Relaxed structures from a DFT study of the step O-HfCl3* + MeOH → O-HfCl2(OMe)* + HCl (earlier: HfCl4 binds at O-H and loses Cl as HCl) on α-cristobalite SiO2(101) with 4.9 single silanols per nm²

They can include metastable forms, forms that only their symmetry keeps from distorting, and reference structures, such as a clean host or a free molecule. Many lattices were held, and may come from another functional. Learned potentials proposed many of the starting structures, and made any amorphous part.

A slab (1 C, 2 Cl, 18 H, 1 Hf, 65 O and 32 Si atoms), relaxed in r2SCAN+rVV10 with the first 40 atoms held:
119
Lattice="12.8567 0 0 -2.0524 12.6918 0 0 0 21" pbc="T T F"
H 7.08 2.814 4.75
H 3.353 5.987 4.75
H -0.375 9.16 4.75
H 8.755 12.333 4.75
H 1.73 0.184 5.224
H 10.859 3.357 5.224
H 7.132 6.53 5.224
H 3.405 9.703 5.224
O 5.86 1.102 6.082
Si 6.589 2.542 6.105
O 2.133 4.275 6.082
Si 2.862 5.715 6.105
O 11.262 7.448 6.082
Si -0.866 8.888 6.105
O 7.535 10.621 6.082
Si 8.264 12.061 6.105
O 9.267 0.518 6.524
O 5.539 3.691 6.524
O 1.812 6.864 6.524
O 10.941 10.037 6.524
Si 2.254 0.295 6.593
O 0 2.816 6.648
Si 11.383 3.467 6.593
O 9.129 5.989 6.648
Si 7.656 6.64 6.593
O 5.402 9.162 6.648
Si 3.929 9.813 6.593
O 1.675 12.335 6.648
O 2.383 1.84 7.04
O 11.512 5.013 7.04
O 7.785 8.186 7.04
O 4.058 11.358 7.04
Si 5.232 0.017 7.095
Si 1.505 3.19 7.095
Si 10.634 6.363 7.095
Si 6.907 9.536 7.095
O 7.806 2.577 7.164
O 4.078 5.75 7.164
O 0.351 8.923 7.164
O 9.481 12.096 7.164
Si 9.106 1.719 7.604
O 10.408 2.674 7.618
Si 5.379 4.895 7.605
O 6.683 5.848 7.616
Si 1.646 8.062 7.597
O 2.953 9.016 7.618
Si 10.783 11.238 7.603
O -0.773 12.196 7.614
O 5.238 0.664 8.575
O 1.537 3.83 8.573
O 10.65 7.002 8.575
O 6.945 10.164 8.583
O 8.915 1.145 9.108
O 5.189 4.351 9.115
O 1.407 7.452 9.071
O 10.607 10.659 9.098
Si 4.583 0.408 10.025
O 0.086 2.152 9.976
Si 0.868 3.571 10.013
O 9.236 5.32 10.009
Si 10.003 6.75 10.028
O 5.515 8.471 9.984
Si 6.313 9.88 10.036
O 1.771 11.672 9.998
O -0.158 4.77 10.348
O 3.58 1.607 10.413
O 8.977 7.945 10.379
O 5.274 11.077 10.384
Si 9.419 1.341 10.637
Si 1.925 7.641 10.59
Si -1.753 10.865 10.629
Si 5.67 4.542 10.651
O 3.398 6.996 10.75
O 10.89 0.731 10.863
O 7.142 3.92 10.873
O 2.082 9.205 10.95
O -0.285 10.234 10.859
O 9.507 2.899 11.043
O -1.624 12.433 11
O 5.786 0.416 11.119
Si 12.44 1.109 11.118
O 2.023 3.589 11.143
Si 8.688 4.29 11.141
O 5.774 6.095 11.097
O 11.179 6.773 11.137
Si 4.906 7.459 11.093
Si 1.268 10.592 11.108
O 7.456 9.899 11.172
Si 3.348 2.755 11.546
Si -0.378 5.889 11.503
Si 8.808 9.07 11.544
Si 5.047 12.25 11.459
O 8.378 0.528 11.591
O 4.633 3.74 11.595
O 0.91 6.87 11.585
O 10.044 10.108 11.577
O 5.034 8.293 12.484
O -0.211 1.796 12.581
O 8.857 4.965 12.612
O 1.607 11.2 12.561
O -0.733 5.17 12.918
O 4.676 11.528 12.918
H 0.656 1.677 12.993
O 3.022 2.127 12.996
H 9.76 5.035 12.952
O 8.702 8.397 13.006
H -0.367 4.293 13.08
H 8.366 7.498 13.069
H 5.092 10.664 13.079
H 6.238 2.36 13.252
H 4.564 8.038 13.283
H 3.745 1.691 13.494
O 5.183 0.813 14.117
Hf 2.638 11.636 14.137
C 6.232 1.766 14.171
H 7.2 1.266 14.277
H 6.079 2.43 15.025
Cl 3.746 9.766 15.132
Cl 0.901 11.815 15.696

A slab (1 C, 2 Cl, 18 H, 1 Hf, 65 O and 32 Si atoms), relaxed in rev-vdW-DF2 with the first 40 atoms held:
119
Lattice="12.8567 0 0 -2.0524 12.6918 0 0 0 21" pbc="T T F"
H 7.08 2.814 4.75
H 3.353 5.987 4.75
H -0.375 9.16 4.75
H 8.755 12.333 4.75
H 1.73 0.184 5.224
H 10.859 3.357 5.224
H 7.132 6.53 5.224
H 3.405 9.703 5.224
O 5.86 1.102 6.082
Si 6.589 2.542 6.105
O 2.133 4.275 6.082
Si 2.862 5.715 6.105
O 11.262 7.448 6.082
Si -0.866 8.888 6.105
O 7.535 10.621 6.082
Si 8.264 12.061 6.105
O 9.267 0.518 6.524
O 5.539 3.691 6.524
O 1.812 6.864 6.524
O 10.941 10.037 6.524
Si 2.254 0.295 6.593
O 0 2.816 6.648
Si 11.383 3.467 6.593
O 9.129 5.989 6.648
Si 7.656 6.64 6.593
O 5.402 9.162 6.648
Si 3.929 9.813 6.593
O 1.675 12.335 6.648
O 2.383 1.84 7.04
O 11.512 5.013 7.04
O 7.785 8.186 7.04
O 4.058 11.358 7.04
Si 5.232 0.017 7.095
Si 1.505 3.19 7.095
Si 10.634 6.363 7.095
Si 6.907 9.536 7.095
O 7.806 2.577 7.164
O 4.078 5.75 7.164
O 0.351 8.923 7.164
O 9.481 12.096 7.164
Si 9.108 1.714 7.626
O 10.418 2.675 7.649
Si 5.38 4.89 7.627
O 6.692 5.849 7.648
Si 1.646 8.057 7.619
O 2.962 9.016 7.65
Si 10.783 11.233 7.625
O -0.763 12.196 7.646
O 5.237 0.67 8.59
O 1.541 3.841 8.584
O 10.651 7.015 8.585
O 6.952 10.172 8.595
O 8.906 1.129 9.138
O 5.178 4.33 9.144
O 1.391 7.435 9.1
O 10.588 10.644 9.128
Si 4.572 0.41 10.049
O 0.091 2.134 9.994
Si 0.859 3.574 10.03
O 9.235 5.308 10.024
Si 9.993 6.757 10.045
O 5.511 8.46 10.002
O 1.77 11.654 10.027
Si 6.303 9.886 10.053
O 3.545 1.608 10.43
O -0.195 4.768 10.357
O 8.944 7.949 10.396
O 5.241 11.085 10.387
Si 1.932 7.612 10.627
Si 9.432 1.32 10.675
Si 5.681 4.517 10.688
Si -1.748 10.841 10.666
O 3.408 6.938 10.771
O 10.906 0.677 10.896
O 7.156 3.867 10.903
O -0.281 10.169 10.878
O 2.122 9.184 10.999
O -1.576 12.415 11.048
O 9.558 2.887 11.088
O 5.817 6.08 11.14
Si 4.916 7.438 11.127
Si 1.273 10.566 11.149
O 5.772 0.443 11.164
Si 12.459 1.089 11.159
O 2.011 3.621 11.181
Si 8.706 4.273 11.178
O 11.168 6.803 11.173
O 7.437 9.926 11.217
Si -0.399 5.88 11.539
Si 5.032 12.247 11.498
O 8.381 0.519 11.648
Si 3.329 2.753 11.587
O 0.914 6.846 11.644
Si 8.786 9.065 11.59
O 10.041 10.101 11.638
O 4.64 3.725 11.656
O 5.028 8.287 12.527
O -0.2 1.795 12.629
O 1.582 11.181 12.618
O 8.868 4.963 12.658
H 0.682 1.684 13.04
O 2.98 2.113 13.043
H 9.784 5.014 13.002
O -0.786 5.141 12.952
O 4.655 11.503 12.959
H -0.423 4.248 13.104
H 8.402 7.435 13.095
O 8.657 8.374 13.055
H 5.071 10.624 13.104
H 4.578 7.996 13.339
H 6.236 2.391 13.427
H 3.712 1.67 13.546
O 5.145 0.801 14.194
Hf 2.607 11.61 14.213
C 6.197 1.754 14.326
H 7.169 1.245 14.447
H 6.011 2.387 15.208
Cl 3.742 9.758 15.217
Cl 0.859 11.77 15.771

A slab (1 C, 2 Cl, 18 H, 1 Hf, 65 O and 32 Si atoms), relaxed in PBEsol with the first 40 atoms held:
119
Lattice="12.8567 0 0 -2.0524 12.6918 0 0 0 21" pbc="T T F"
H 7.08 2.814 4.75
H 3.353 5.987 4.75
H -0.375 9.16 4.75
H 8.755 12.333 4.75
H 1.73 0.184 5.224
H 10.859 3.357 5.224
H 7.132 6.53 5.224
H 3.405 9.703 5.224
O 5.86 1.102 6.082
Si 6.589 2.542 6.105
O 2.133 4.275 6.082
Si 2.862 5.715 6.105
O 11.262 7.448 6.082
Si -0.866 8.888 6.105
O 7.535 10.621 6.082
Si 8.264 12.061 6.105
O 9.267 0.518 6.524
O 5.539 3.691 6.524
O 1.812 6.864 6.524
O 10.941 10.037 6.524
Si 2.254 0.295 6.593
O 0 2.816 6.648
Si 11.383 3.467 6.593
O 9.129 5.989 6.648
Si 7.656 6.64 6.593
O 5.402 9.162 6.648
Si 3.929 9.813 6.593
O 1.675 12.335 6.648
O 2.383 1.84 7.04
O 11.512 5.013 7.04
O 7.785 8.186 7.04
O 4.058 11.358 7.04
Si 5.232 0.017 7.095
Si 1.505 3.19 7.095
Si 10.634 6.363 7.095
Si 6.907 9.536 7.095
O 7.806 2.577 7.164
O 4.078 5.75 7.164
O 0.351 8.923 7.164
O 9.481 12.096 7.164
Si 9.11 1.717 7.622
O 10.416 2.676 7.637
Si 5.382 4.894 7.624
O 6.691 5.849 7.634
Si 1.647 8.059 7.613
O 2.959 9.017 7.639
Si 10.785 11.237 7.619
O -0.765 12.196 7.635
O 5.233 0.646 8.594
O 1.546 3.83 8.583
O 10.658 7.006 8.582
O 6.941 10.159 8.598
O 8.926 1.155 9.142
O 1.394 7.454 9.099
O 10.596 10.676 9.13
O 5.205 4.369 9.155
O 0.084 2.136 9.986
Si 0.863 3.564 10.025
O 9.212 5.323 10.01
Si 9.993 6.754 10.035
O 5.482 8.475 10.006
Si 4.574 0.409 10.056
Si 6.3 9.881 10.059
O 1.752 11.67 10.069
O -0.184 4.763 10.34
O 3.569 1.625 10.418
O 8.964 7.96 10.373
O 5.263 11.095 10.403
Si 1.901 7.63 10.633
Si 9.415 1.36 10.686
Si 5.663 4.569 10.709
Si 11.08 10.873 10.676
O 3.377 6.978 10.802
O -0.312 10.217 10.916
O 10.888 0.746 10.953
O 7.138 3.95 10.978
O 2.064 9.195 11.019
O 9.508 2.922 11.103
O -1.625 12.439 11.079
O 5.775 0.442 11.161
Si 12.447 1.131 11.178
O 2.007 3.605 11.177
Si 8.697 4.326 11.197
O 5.765 6.123 11.178
O 11.161 6.783 11.164
Si 4.879 7.485 11.151
O 7.434 9.901 11.216
Si 1.241 10.586 11.181
Si -0.408 5.862 11.522
Si 5.036 12.258 11.5
O 8.369 0.544 11.646
Si 3.334 2.756 11.579
O 4.62 3.752 11.65
O 0.887 6.843 11.635
Si 8.786 9.053 11.578
O 10.015 10.115 11.629
O 4.998 8.364 12.522
O -0.163 1.865 12.625
O 8.949 5.039 12.651
O 1.566 11.175 12.655
O -0.806 5.102 12.919
H 9.89 5.053 12.938
H 0.751 1.79 12.979
O 2.991 2.105 13.025
H -0.489 4.181 13.017
H 8.564 7.363 13.034
O 8.658 8.335 13.025
O 4.655 11.526 12.964
H 5.046 10.63 13.1
H 4.526 8.141 13.345
H 3.717 1.619 13.514
H 6.049 2.528 13.618
O 5.072 0.793 14.185
Hf 2.639 11.582 14.206
H 7.076 1.304 14.436
C 6.073 1.768 14.42
Cl 3.815 9.723 15.143
H 5.893 2.265 15.389
Cl 0.996 11.639 15.861
